DFT results

NbMoN (space group Pmn2_1) by PBEsol → lowest optical phonon at the zone centre (negative if imaginary) 134.0 cm⁻¹, electron-phonon coupling constant λ 0.838, electrons' mean free path at 300 K 2.626 nm